First-principles data

TaTe2 [P-6m2], sheet, 4 layers by HSE06+D3(BJ) -> electronic density of states near the Fermi level (within about 0.2 eV) 0.718 states/eV per atom
AuSc, (110)-oriented film, about 14 Å thick, with Li for the outermost Sc by PBEsol -> electronic density of states near the Fermi level (within about 0.2 eV) 0.608 states/eV per atom
tetragonal SnAu₂Gd₂ [P4/mbm] by MS0 -> electronic density of states near the Fermi level (within about 0.2 eV) 0.460 states/eV per atom, spin polarization near the Fermi level -4.80 %, maximum spin magnetic moment on a single atom 6.921 μ_B
(1 1 0) tetragonal Al₃Ti₂ surface [P4/m], 17.7 Å film by HSE06 -> electronic density of states near the Fermi level (within about 0.2 eV) 0.519 states/eV per atom